Computed values

compound	system	functional	remark	result
amorphous form of InGaZnO4	O atom (bonded to 1 In and 3 Ga; 2.63 Å from the defect) (the lower in coupling of 2 such) at interstitial H (charge +1; as a hydroxyl; nearest metals Ga at 2.3 Å, In at 2.6 Å, Ga at 2.6 Å, Zn at 2.7 Å and Ga at 2.9 Å)	HSE06 on r2SCAN geometries	such values missed their lab check; a learned potential made the glass; the sign means little, as η is near 1	¹⁷O quadrupole coupling constant (C_Q) -3.10 MHz
amorphous form of Ga2O3	O atom (bonded to 4 Ga; 2.85 Å from the defect) at an O vacancy (charge 0; the missing O was bonded to 3 Ga; nearest metals Ga at 1.5 Å, Ga at 1.7 Å, Ga at 2.0 Å, Ga at 2.8 Å and Ga at 3.1 Å)	r2SCAN	such values missed their lab check; a learned potential made the glass	¹⁷O quadrupole coupling constant (C_Q) 3.05 MHz; electric field gradient asymmetry parameter 0.22
a-InZnO (In:Zn = 1:3)	O atom (bonded to 3 In and 2 Zn; to 2 In and 2 Zn without the defect; 2.74 Å from the defect) at an O vacancy holding one H (charge +1; as H on metal; the missing O was bonded to 1 In and 3 Zn; nearest metals Zn at 1.7 Å, In at 2.1 Å, Zn at 2.2 Å, Zn at 2.5 Å and Zn at 3.1 Å)	r2SCAN	such values missed their lab check; a learned potential made the glass	¹⁷O quadrupole coupling constant (C_Q) -2.51 MHz; electric field gradient asymmetry parameter 0.34
amorphous In-Zn oxide (In:Zn = 1:1)	O atom (bonded to 4 In at 2.11 to 2.46 Å), defect-free, quenched sample 3	HSE06 on r2SCAN geometries	such values missed their lab check; a learned potential made the glass	¹⁷O quadrupole coupling constant (C_Q) 2.80 MHz